First-principles data

Th2GeTe [No. 166] by r2SCAN+rVV10 → cell volume per atom 29.9 Å³/atom
PdRu2O4 [No. 14] by r2SCAN → cell volume per atom 11.3 Å³/atom
PtV2Te3 [No. 166] by r2SCAN+rVV10 → cell volume per atom 22.8 Å³/atom
Cu2NiO3 [No. 2] by r2SCAN+U → cell volume per atom 9.9 Å³/atom